Computed values

[r2SCAN+rVV10//rev-vdW-DF2] reaction ScCp3* → ScCp2* + (Cp)* on Al/Sc-terminated Al3Sc(111) precovered with 2.5 (Cp) per nm², 2.03 nm² of surface per periodic cell (remark: the same calculation in rev-vdW-DF2 missed its lab check on clean surfaces' barriers; any barrier to entering the layer is left out; only an estimate, as no saddle converged): saddle-point energy with respect to the gaseous reactant = -0.05 eV
[ωB97X-D3(BJ)] product complex of the gas-phase protolysis Sc(Me-amd)Cp2 + HI → Sc(Me-amd)CpI + CpH, singlet; Me-amd: N,N'-dimethylacetamidinate: H–C separation for the bond created by the reaction = 1.11 Å, Mayer bond order for the hydrogen–carbon bond established in the course of the reaction = 0.90
[HSE] beta-gallium(III) oxide, V_{O}–Ca_{Ga} pair, CN(Ga site) = 4 O at 1.84 Å on average, CN(O site) = 3 Ga at 1.91 Å on average, total moment 1 μ_B in the +2 charge state and 0 μ_B in the +1 charge state, using the metastable structure of the +1 charge state (remark: such barriers missed their lab check, and real ones can be far lower): ΔE_b for electron capture, q = +2 (classical, from potential energy curves along the configuration coordinate) = 0.89 eV
[ωB97M-V//r2SCAN+rVV10] fluorinated (111) facet of bixbyite Y2O3 carrying 3.1 F per square nanometre, ligand transfer F* + Al(CH3)3 → CH3* + AlF(CH3)2, which hands CH3 to a top Y atom (originally bonded to 3 O and 3 F), simulation cell with a 1.94 nm² cross-section parallel to the surface (remark: not checked against measurements): energy of the separated products relative to the separated reactants = 0.86 eV, final-state energy before desorption, relative to the separated reactants = -2.05 eV, desorption energy of the product molecule = 2.92 eV